{"compound": "InxGa1−xAs (x = 0.25)/AlAs1−xPx (x = 0.625) heterojunction, coherently strained to (110)-oriented GaAs", "method": "HSE06 + spin-orbit coupling", "conduction band offset Ec(AlAs0.375P0.625) − Ec(In0.25Ga0.75As) [eV]": 0.098, "valence band offset Ev(In0.25Ga0.75As) − Ev(AlAs0.375P0.625) [eV]": 0.912, "calculated bandgap of In0.25Ga0.75As [eV]": 0.976, "calculated bandgap of AlAs0.375P0.625 [eV]": 1.986}
{"compound": "Cd substituting for Al, Ga or In at the In0.5Al0.5As/In0.5Ga0.5As(001) interface", "system": "1.44×10¹⁴ cm⁻²", "method": "r2SCAN meta-GGA", "relative energy when substituting for Al in the first In0.5Al0.5As atomic layer (main interface site = 0) [eV]": 0.05, "energy for In-site substitution in the In0.5Al0.5As interior with respect to the main interfacial site [eV]": 0.22, "energy for Al-site substitution in the In0.5Al0.5As interior with respect to the main interfacial site [eV]": 0.11}
{"compound": "film of crystalline AgNi on HfO2, with 2 O/nm² at the interface", "method": "r2SCAN meta-GGA", "remark": "a learned potential made the glass; this method failed its lab check", "effective gate work function φm,eff [eV]": 4.870}
{"compound": "tetragonal Zr3GeO8 (101) on top of cubic Ag (111)", "method": "r2SCAN+rVV10", "remark": "this method missed its lab check", "out-of-plane high-frequency dielectric constant of the film": 4.86}
{"compound": "film of crystalline Zr3HfN4 on ZrO2, with 2 O/nm² at the interface", "method": "r2SCAN with HSE06 band edges", "remark": "a learned potential made the glass; doubtful", "p-type barrier height [eV]": 4.086}
{"compound": "tetragonal AgInS2 (110) covered by tetragonal CdSiAs2 (110), coincidence cell 3", "method": "r2SCAN+rVV10 with HSE06 band edges", "remark": "this method missed its lab check", "valence band offset Ev(CdSiAs2) − Ev(AgInS2) [eV]": 0.62, "conduction band offset Ec(CdSiAs2) − Ec(AgInS2) [eV]": 0.62}
{"compound": "amorphous Dy0.6Ba0.4O1.3 on 4H-SiC", "method": "dielectric-dependent PBE0", "remark": "a learned potential made the glass; 4f levels left out", "calculated forbidden gap width of the dielectric [eV]": 4.816}
{"compound": "tetragonal Co2B (101) on top of orthorhombic PdP2O6 (210)", "method": "r2SCAN+rVV10 with HSE06 band edges", "remark": "this method failed a lab check: a barrier's change between two metals on one substrate", "n-type barrier height [eV]": 3.06, "p-type barrier height [eV]": 0.90}